Task: estimate the rev-vdW-DF2 result for the reaction HI* → H* + I* on Al-terminated γ-TiAl(110) precovered with 7.3 I per nm² (1.37 nm² of surface per periodic cell) (remark: the layer has a lower arrangement that the search missed; the surface itself rearranges; counts from the reactant's rearranged layer; the search may have missed a lower arrangement of the layer; may include a further rebuilding of the surface).
Answer: r(I···H) of the scissile bond in the transition structure 2.25 Å, imaginary frequency of the transition state (magnitude, rigid slab) 463 cm^-1, net Bader charge on the adsorbate in the activated complex -0.79 e and ΔE_ZPE‡ for the forward reaction -0.05 eV